DFT results

Q: What does r²SCAN+U give for monoclinic CuNiFe$_{4}$O$_{8}$ (C2/m, monoclinic) (at a temperature of 300 K)?
A: The frequency below which phonons contribute 50% of κ$_{L}$ in 100 nm grains is 101 cm^-1 and the frequency below which phonons contribute 90% of κ$_{L}$ in 100 nm grains is 246 cm^-1.